DFT results

1. baddeleyite (ZrO2), complex of a Mg-on-Zr substitution and an O vacancy (MgZr–VO), charge +1, spin 1/2, on the O site with 3 Zr at a mean 2.09 Å, about C1 symmetry, nucleus: Zr with 7 O at 2.09 to 2.34 Å, 3.9 Å from the atom with the most spin: HSE06 (remark: this charge is never the stable one; the isotropic part is numerically unsure by about 3 MHz; the isotropic part lacks core polarization) ⁹¹Zr principal hyperfine coupling constant of smallest magnitude 0.99 MHz, ⁹¹Zr principal hyperfine coupling constant of intermediate magnitude 1.14 MHz, A(⁹¹Zr) principal value (largest in magnitude) 1.31 MHz
2. w-AlN, complex of a Sc-on-Al substitution and a Zr-on-Al substitution (ScAl–ZrAl), charge -1, spin 1, about Cs symmetry, nucleus: Zr with 5 N at 2.09 to 2.71 Å, part of the defect and with the most spin: HSE06 (remark: hardly checked against measurements for such a metal; much of the isotropic part may be the PAW potential's error; the isotropic part is numerically unsure by about 3 MHz; the orbital term is left out, and may be large; the isotropic part lacks core polarization) ⁹¹Zr principal hyperfine coupling constant of smallest magnitude 6.55 MHz, ⁹¹Zr principal hyperfine coupling constant of intermediate magnitude 27.0 MHz, A(⁹¹Zr) principal value (largest in magnitude) 27.3 MHz
3. ZrSiO4 (I41/amd), vacancy of O next to interstitial H, charge -2, spin 1/2, about C1 symmetry, nucleus: Zr with 1 H at 2.02 Å and 7 O at 2.11 to 2.33 Å, 3.15 Å from the atom with the most spin: HSE06 (remark: hardly checked against measurements for such a metal; much of the isotropic part may be the PAW potential's error; the isotropic part is numerically unsure by about 3 MHz; the orbital term is left out, and may be large; the isotropic part lacks core polarization) ⁹¹Zr principal hyperfine coupling constant of smallest magnitude 0.15 MHz, ⁹¹Zr principal hyperfine coupling constant of intermediate magnitude -7.14 MHz, A(⁹¹Zr) principal value (largest in magnitude) -31.7 MHz